Simulation summary

Pb2MnTeO6 (Fm-3m) by r²SCAN+U -> spacing between the uppermost valence band and the next one of like spin 0.92 eV
FeScF6 (R-3) by r²SCAN+U -> spacing between the uppermost valence band and the next one of like spin 0.00 eV
NiV(PO4)2 (P21/m) by r²SCAN+U -> spacing between the uppermost valence band and the next one of like spin 0.00 eV
Ba₂O₆PrRu (C2/m) by r2SCAN -> spacing between the uppermost valence band and the next one of like spin 0.17 eV
AgMnRhCl6 (P-31c) by r²SCAN+U -> spacing between the uppermost valence band and the next one of like spin 0.00 eV
Y2BiRuO8 (Cmmm) by r2SCAN -> spacing between the uppermost valence band and the next one of like spin 0.16 eV
Cr₂FeSe₄ (C2/m) by r2SCAN -> spacing between the uppermost valence band and the next one of like spin 0.03 eV
ZnNiF5 (P21/c) by r²SCAN+U -> spacing between the uppermost valence band and the next one of like spin 0.00 eV
CrF₂H₂ (C2/m) by r²SCAN+U+rVV10 -> spacing between the uppermost valence band and the next one of like spin 0.00 eV
AgBaCrTe₃ (P2₁/m) by r²SCAN+rVV10 -> spacing between the uppermost valence band and the next one of like spin 0.06 eV
H₃NiO₇SY (Pnma) by r²SCAN+U -> spacing between the uppermost valence band and the next one of like spin 0.00 eV
Ge₃Mn₂O₈ (C2/m) by r²SCAN+U -> spacing between the uppermost valence band and the next one of like spin 0.38 eV
Cs₃MnO₃ (P1̄) by r2SCAN -> spacing between the uppermost valence band and the next one of like spin 0.01 eV
Cs₂OsS₄ (P2₁/m) by r²SCAN+rVV10 -> spacing between the uppermost valence band and the next one of like spin 0.00 eV
Cs₂CuCmCl₆ (Fm3̄m) by r²SCAN+rVV10 -> spacing between the uppermost valence band and the next one of like spin 0.00 eV
CrLaO₆U (P3̄1c) by r²SCAN+U -> spacing between the uppermost valence band and the next one of like spin 0.00 eV